Computed values

Calculations on a lanthanum substitutional on hafnium next to a tantalum substitutional on hafnium (LaHf–TaHf) in m-HfO2 (energetically preferred configuration in each charge state) with DFT-r2SCAN (remark: not checked against measurements) yield a relaxation volume in charge state -1 with the Fermi level at the valence band maximum of 12.7 Å³ and a relaxation volume at charge -1, Fermi level at the bottom of the conduction band of 11.8 Å³.
With DFT-HSE06, we obtain for a carbon substitutional on aluminum next to a zinc substitutional on aluminum (CAl–ZnAl) in alpha-Al2O3 (energetically preferred configuration in each charge state) (remark: not checked against measurements) a relaxation volume in charge state -1 with the Fermi level at the valence band maximum of 5.2 Å³ and a relaxation volume at charge -1, Fermi level at the bottom of the conduction band of -3.0 Å³.
Calculations on an aluminum substitutional on magnesium next to a fluorine substitutional on oxygen (AlMg–FO) in MgO [Fm-3m] (energetically preferred configuration in each charge state) with DFT-HSE06 (remark: the pair may not be bound; not checked against measurements) yield a relaxation volume in charge state +2 with the Fermi level at the valence band maximum of 1.1 Å³, a relaxation volume at charge +2, Fermi level at the bottom of the conduction band of 21.8 Å³, a biaxial strain coefficient of the defect formation energy ((001) plane, tensile positive), lowest value over all orientations, charge state +2, Fermi energy at the valence-band edge of -26 meV/%, a (dE_f/dε_∥)_max over orientations, (001) biaxial strain, tension positive, q = +2, E_F = E_VBM of 4 meV/%, a minimum ∂E_form/∂ε over orientations, uniaxial tension along [110] with lateral relaxation, charge state +2, Fermi level at E_v of -12 meV/% and an upper limit over orientations of the formation energy vs. tensile strain slope, uniaxial stress along [110], charge +2, Fermi energy at the valence band edge of 2 meV/%.
Calculations on an antimony substitutional on tin next to a zinc substitutional on tin (SbSn–ZnSn) in rutile SnO2 [P42/mnm] (energetically preferred configuration in each charge state) with DFT-HSE06 (remark: not checked against measurements) yield a defect relaxation volume for q = 0 of -0.8 Å³.